Simulation summary

Q: What does DFT-PBEsol give for the band of the bend of SiH bonded to Ge and two Si (mixed with the bend of SiH bonded to three Si; the higher in wavenumber of 2 such; one mode per cell) at the reacting site after the step SiH2* → SiH* + H* (bridging neighbouring atoms of two dimers in one row (Si and Ge)) on (2×1)-reconstructed Si(001) with all other surface sites left bare (cell covering 2.4 square nanometres) (remark: not checked against measurements; the product may have lower forms; rough, from few k-points)?
A: The in-plane infrared intensity Ix + Iy per cell is 540 km/mol.